HSE06 predicts that LiLaMo₆Se₆S₂ in P1 has a calculated least direct gap of 1.65 eV.